Compound; Space group; Method; Remark; Formation energy [eV per atom]
W₃Cu₂; I4/mmm; rVV10; -; 0.33
MgGaBi; F-43m; TM; -; 0.01
In₃GaAlAs₅; R3m; r²SCAN; -; -0.42
V₂Ru₃; I4/mmm; r²SCAN; -; -0.24
Nb₂VCN₂; Cm; HSE06; doubtful: it includes the strain energy of another functional's geometry; -0.90
Ru2RhAl3; Cmmm; r²SCAN; -; -0.90
Mg₂NiAg₃; R-3m; PET-OMat-S (machine-learned potential); -; -0.05
Ca₆Mg₂C; Fm-3m; r2SCAN+D4; doubtful: it includes the strain energy of another functional's geometry; -0.01